Simulation summary

crystal & space group & system & functional & average volume per atom [Å3/atom] \\
\hline
HfSnO4 & P2/c & -2.4% biaxial strain in the (010) plane & PBE & 13.9 \\